* CdZn4S3Se2 (R3m): DFT-PBEsol mean electron effective mass 0.12 electron masses
* LiYC (F-43m): DFT-r2SCAN mean electron effective mass 1.47 electron masses
* MgAl2Se4 (P-42m): rMGGAC mean electron effective mass 0.42 electron masses
* SrCa2SSe2 (Immm): vdW-DF3-opt1 (remark: doubtful) mean electron effective mass 0.39 electron masses
* Ba3B2Hf3O12 (P-62m): DFT (LDA) mean electron effective mass 0.65 electron masses
* ZnCd2HgS4 (P-42m): DFT-PBEsol mean electron effective mass 0.09 electron masses
* CuYTe2 (I-42d): HISS mean electron effective mass 0.96 electron masses
* MgCd2Zn3O6 (R3): HISS mean electron effective mass 0.29 electron masses